Calculated properties

[transition-state theory on rev-vdW-DF2//r²SCAN+rVV10] a-SiO₂ with an OH site density of 4.1 sites/nm², reaction Mo(CO)6 → Mo(CO)5* + CO at a full inhibitor layer of butyltrihydroxysilane (bound by Si(nBu)(OH)3 + H* → SiC4H11O2* + H2O; 2.8 per nm²), less one molecule per cell,, supercell area 1.45 nm², p_gas = 10 Pa (remark: not checked against measurements; an unconfirmed saddle; one patch of a glass that a learned potential made; the separated products may be too high; the slab has a lower form; with estimated vibrations): log10(net TOF / s⁻¹) at 150 °C, without competing reactions = -9.9, log10(net TOF / s⁻¹) at 250 °C, without competing reactions = -8.1, log10(net TOF / s⁻¹) at 350 °C, without competing reactions = -6.9
[r²SCAN-D4//PBE0-D3(BJ)] gas-phase reaction In(OiPr)3 → In(OiPr)2 + OiPr (remark: not checked against measurements): enthalpy of bond dissociation at 298 K = 275.1 kJ/mol
[r²SCAN ΔSCF] amorphous InGaZnO_x (In/Ga/Zn molar ratio 1/3/2), Ga atom (with a share of the trapped electrons; neighbours O at 1.87, 1.90 and 1.91 Å; nearest metal Zn at 2.51 Å; 3.59 Å from the defect) at an O vacancy holding one H (charge -1; as H on metal; the missing O was bonded to 2 In, 1 Ga and 1 Zn; nearest metals In at 2.0 Å, In at 2.2 Å, Ga at 2.2 Å, Zn at 2.3 Å and Ga at 3.5 Å) (remark: not checked against measurements; a learned potential made the glass; metals trap two of the electrons, and in HSE06 such forms are almost never as stable as charge +1; without the cell's charged background, about 0.2 eV higher per unit of positive charge): ΔE_B(Ga 2p) with respect to the pristine-film Ga average = 0.08 eV
[RPBE//rev-vdW-DF2] Ru(CH₃)Cl(CO)₃* + H* -> RuCl(CO)₃* + CH₄* on Ru (0001) (remark: a much lower path may exist): energy barrier measured from the isolated adsorbed reactants = 1.10 eV